Simulation summary

compound & symmetry & theory & result \\
\hline
TlIn$_2$NpI$_6$ & R3 & r²SCAN+rVV10 & on-site magnetic moment m_Np 3.85 μ_B \\
CrMnIr6 & P4/mmm & r2SCAN & on-site magnetic moment m_Cr 2.10 μ_B; on-site magnetic moment m_Mn 3.38 μ_B \\
La$_4$YMg$_5$ & P4/mmm & r2SCAN & on-site magnetic moment m_Y 0.05 μ_B \\
Mn2UNpO8 & Cmmm & r²SCAN+U & on-site magnetic moment m_Mn 4.08 μ_B; on-site magnetic moment m_U 0.19 μ_B; on-site magnetic moment m_Np 1.21 μ_B \\